First-principles data

crystal; system; theory; remark; binding energy offset of the ruthenium 3d5/2 photoemission peak from the substrate's own peak [eV]
bare (110) face of RuAl; "surface Ru atom (bonded to H, 6 Al and 4 Ru; level with the adsorbate-free surface's top heavy atom; one of 2 alike) beside reacted Pt(MeCp)Me3 (split into C8H12Pt (on Al and Ru), CH3 (on Al and Ru) and H (on Ru)), areal coverage of 1.00 per square nanometer"; PBEsol ΔSCF on r²SCAN+rVV10 geometries; "its lab check passed, but had no case like this; other products may be lower"; -0.12